{"formula": "beta-trisilicon tetranitride", "case": "magnesium-vacancy pair (Mg_Si–Va_N), charge -1, Cs symmetry, atom: the defect's Mg, with 3 N as neighbours", "xc": "DFT-r2SCAN", "largest principal self-force constant with all other atoms frozen [eV/Å²]": 20.3, "intermediate principal value of the onsite force-constant tensor Φ_ii (all other atoms clamped) [eV/Å²]": 15.8, "minimum principal value of the onsite force-constant tensor Φ_ii (all other atoms clamped) [eV/Å²]": 7.46}
{"formula": "corundum (aluminium oxide)", "case": "hafnium-oxygen pair (Hf_Al–O_i), charge +1, C1 symmetry, atom: the defect's O, with 1 O, 1 Al and 1 Hf as neighbours", "xc": "DFT-r2SCAN", "largest principal self-force constant with all other atoms frozen [eV/Å²]": 44.2, "intermediate principal value of the onsite force-constant tensor Φ_ii (all other atoms clamped) [eV/Å²]": 26.6, "minimum principal value of the onsite force-constant tensor Φ_ii (all other atoms clamped) [eV/Å²]": 10.1}
{"formula": "wurtzite GaN", "sg": "P63mc", "case": "vacancy of Ga next to interstitial H, charge -2, Cs symmetry, atom: the defect's H, with 1 N as neighbours", "xc": "DFT-r2SCAN", "largest principal self-force constant with all other atoms frozen [eV/Å²]": 36.3, "intermediate principal value of the onsite force-constant tensor Φ_ii (all other atoms clamped) [eV/Å²]": 3.76, "minimum principal value of the onsite force-constant tensor Φ_ii (all other atoms clamped) [eV/Å²]": 3.65, "H − D isotopic difference in harmonic zero-point vibrational energy (ZPVE) [meV]": 91}
{"formula": "m-hafnium dioxide", "case": "sulfur-hydrogen pair (S_O–H_i), charge +1, at a 3-fold site of O, C1 symmetry, atom: the defect's H, with 1 O and 1 Hf as neighbours", "xc": "DFT-r2SCAN", "largest principal self-force constant with all other atoms frozen [eV/Å²]": 44.3, "intermediate principal value of the onsite force-constant tensor Φ_ii (all other atoms clamped) [eV/Å²]": 2.79, "minimum principal value of the onsite force-constant tensor Φ_ii (all other atoms clamped) [eV/Å²]": 2.12, "H − D isotopic difference in harmonic zero-point vibrational energy (ZPVE) [meV]": 90}
{"formula": "HfZrO4", "sg": "Pc", "case": "vacancy of O next to interstitial H, polar orthorhombic phase, Hf and Zr in alternate (001) planes, charge -3, at a 3-fold site of O, C1 symmetry, atom: the defect's H, with 2 Zr, 1 Hf and 1 O as neighbours", "xc": "DFT-r2SCAN", "largest principal self-force constant with all other atoms frozen [eV/Å²]": 9.44, "intermediate principal value of the onsite force-constant tensor Φ_ii (all other atoms clamped) [eV/Å²]": 4.71, "minimum principal value of the onsite force-constant tensor Φ_ii (all other atoms clamped) [eV/Å²]": 2.20, "H − D isotopic difference in harmonic zero-point vibrational energy (ZPVE) [meV]": 63}
{"formula": "alpha-quartz silicon dioxide", "case": "carbon-germanium pair (C_O–Ge_Si), charge 0, C1 symmetry, atom: the defect's C, with 1 Si and 1 Ge as neighbours", "xc": "DFT-r2SCAN", "largest principal self-force constant with all other atoms frozen [eV/Å²]": 41.2, "intermediate principal value of the onsite force-constant tensor Φ_ii (all other atoms clamped) [eV/Å²]": 9.08, "minimum principal value of the onsite force-constant tensor Φ_ii (all other atoms clamped) [eV/Å²]": 3.57}
{"formula": "carbon", "sg": "Fd-3m, #227", "case": "hydrogen-hydrogen pair (H_i–H_i), charge 0, C3v symmetry, atom: the defect's H with the shorter distance to its nearest C, with 1 C as neighbours", "xc": "DFT-r2SCAN", "largest principal self-force constant with all other atoms frozen [eV/Å²]": 47.9, "intermediate principal value of the onsite force-constant tensor Φ_ii (all other atoms clamped) [eV/Å²]": 12.2, "minimum principal value of the onsite force-constant tensor Φ_ii (all other atoms clamped) [eV/Å²]": 12.1, "H − D isotopic difference in harmonic zero-point vibrational energy (ZPVE) [meV]": 129}
{"formula": "monoclinic zirconium oxide", "case": "lanthanum-hydrogen pair (La_Zr–H_i), charge 0, C1 symmetry, atom: the defect's H, with 1 O and 2 Zr as neighbours", "xc": "DFT-r2SCAN", "remark": "the structure may be metastable in r2SCAN", "largest principal self-force constant with all other atoms frozen [eV/Å²]": 40.2, "intermediate principal value of the onsite force-constant tensor Φ_ii (all other atoms clamped) [eV/Å²]": 4.33, "minimum principal value of the onsite force-constant tensor Φ_ii (all other atoms clamped) [eV/Å²]": 1.27, "H − D isotopic difference in harmonic zero-point vibrational energy (ZPVE) [meV]": 88}
{"formula": "rhombohedral perovskite lanthanum aluminum oxide", "case": "hydrogen in an interstitial position, charge +1, C1 symmetry, atom: the defect's H, with 1 O and 2 La as neighbours", "xc": "DFT-r2SCAN", "largest principal self-force constant with all other atoms frozen [eV/Å²]": 37.7, "intermediate principal value of the onsite force-constant tensor Φ_ii (all other atoms clamped) [eV/Å²]": 4.83, "minimum principal value of the onsite force-constant tensor Φ_ii (all other atoms clamped) [eV/Å²]": 3.47, "H − D isotopic difference in harmonic zero-point vibrational energy (ZPVE) [meV]": 94}
{"formula": "boron nitride", "sg": "F-43m, #216", "case": "silicon-vacancy pair (Si_B–Va_B), charge -1, Cs symmetry, atom: the defect's Si, with 4 N as neighbours", "xc": "DFT-r2SCAN", "remark": "a nearby empty level may soften the modes too much", "largest principal self-force constant with all other atoms frozen [eV/Å²]": 60.4, "intermediate principal value of the onsite force-constant tensor Φ_ii (all other atoms clamped) [eV/Å²]": 47.0, "minimum principal value of the onsite force-constant tensor Φ_ii (all other atoms clamped) [eV/Å²]": 36.6}
{"formula": "diamond cubic elemental silicon", "sg": "Fd-3m, #227", "case": "nitrogen-oxygen pair (N_Si–O_i), charge +1, Cs symmetry, atom: the defect's O, with 2 Si as neighbours", "xc": "DFT-r2SCAN", "largest principal self-force constant with all other atoms frozen [eV/Å²]": 56.7, "intermediate principal value of the onsite force-constant tensor Φ_ii (all other atoms clamped) [eV/Å²]": 4.70, "minimum principal value of the onsite force-constant tensor Φ_ii (all other atoms clamped) [eV/Å²]": 1.92}
{"formula": "zinc-blende gallium(III) phosphide", "case": "interstitial phosphorus, charge +1, Cs symmetry, atom: the defect's P, with 2 P and 1 Ga as neighbours", "xc": "DFT-r2SCAN", "remark": "further local modes may be missing", "largest principal self-force constant with all other atoms frozen [eV/Å²]": 15.7, "intermediate principal value of the onsite force-constant tensor Φ_ii (all other atoms clamped) [eV/Å²]": 15.4, "minimum principal value of the onsite force-constant tensor Φ_ii (all other atoms clamped) [eV/Å²]": 8.66}
{"formula": "zinc-blende gallium(III) arsenide", "case": "boron atom occupying an arsenic lattice site, charge 0, C3v symmetry, atom: the defect's B, with 3 Ga as neighbours", "xc": "DFT-r2SCAN", "largest principal self-force constant with all other atoms frozen [eV/Å²]": 14.0, "intermediate principal value of the onsite force-constant tensor Φ_ii (all other atoms clamped) [eV/Å²]": 14.0, "minimum principal value of the onsite force-constant tensor Φ_ii (all other atoms clamped) [eV/Å²]": 3.96}
{"formula": "sinoite (disilicon dinitride oxide)", "case": "vacancy-hydrogen pair (Va_O–H_i), charge -2, C1 symmetry, atom: the defect's H, with 1 Si as neighbours", "xc": "DFT-r2SCAN", "largest principal self-force constant with all other atoms frozen [eV/Å²]": 12.0, "intermediate principal value of the onsite force-constant tensor Φ_ii (all other atoms clamped) [eV/Å²]": 3.63, "minimum principal value of the onsite force-constant tensor Φ_ii (all other atoms clamped) [eV/Å²]": 2.26, "H − D isotopic difference in harmonic zero-point vibrational energy (ZPVE) [meV]": 64}
{"formula": "indium gallium zinc oxide", "sg": "P2/m, #10", "case": "magnesium-silicon pair (Mg_Zn–Si_Ga), Ga and Zn ordered in rows, charge +1, C1 symmetry, atom: the defect's Si, with 4 O as neighbours", "xc": "DFT-r2SCAN", "largest principal self-force constant with all other atoms frozen [eV/Å²]": 45.1, "intermediate principal value of the onsite force-constant tensor Φ_ii (all other atoms clamped) [eV/Å²]": 41.5, "minimum principal value of the onsite force-constant tensor Φ_ii (all other atoms clamped) [eV/Å²]": 28.6}
{"formula": "4H-carborundum", "sg": "P6_3mc, #186", "case": "chlorine-hydrogen pair (Cl_C–H_i), 4H polytype, charge +2, Cs symmetry, atom: the defect's H, with 1 Si as neighbours", "xc": "DFT-r2SCAN", "remark": "the structure may be metastable in r2SCAN", "largest principal self-force constant with all other atoms frozen [eV/Å²]": 19.4, "intermediate principal value of the onsite force-constant tensor Φ_ii (all other atoms clamped) [eV/Å²]": 6.98, "minimum principal value of the onsite force-constant tensor Φ_ii (all other atoms clamped) [eV/Å²]": 5.87, "H − D isotopic difference in harmonic zero-point vibrational energy (ZPVE) [meV]": 88}